First-principles data

## hexagonal Mn5Si3 (P63/mcm)
DFT-r2SCAN results
elongation of the equilibrium shape: 1
flatness of the equilibrium shape: 1.2
share of the equilibrium shape on its main form of face: 35 %
mean surface energy of the equilibrium shape: 1.907 J/m²
formation energy of a 5 nm particle: -0.193 eV per atom
sphericity of the equilibrium shape: 0.97

## KYP2O7 (P21/m)
DD-RSH-CAM with spin-orbit coupling results
calculated band gap: 10.04 eV